Computed values

tetragonal CuLaSb2 in P4/nmm, No. 129, (111) surface plane
functional: r2SCAN+rVV10
vacuum work function: 3.8 eV

orthorhombic InMg4PTe4 in Cmc2_1, No. 36, carriers: holes
functional: HSE06 with spin-orbit coupling where it matters, averaged at 300 K, over all directions
avg. m_h* at the HSE06 level: 1.01 m₀

tetragonal AlCuPt2 in I4/mmm, No. 139, (112) surface plane
functional: RPBE
remark: on (112), C next to Pt, O to Al and Cu
dissociative adsorption barrier of gas-phase CO2 (RPBE): 0.78 eV
RPBE transition-state energy for CO2 dissociation: 0.78 eV

tetragonal AsCoO3Sr2V in P4/nmm, No. 129
functional: r2SCAN
formation energy from the elements: -2.2 eV atom⁻¹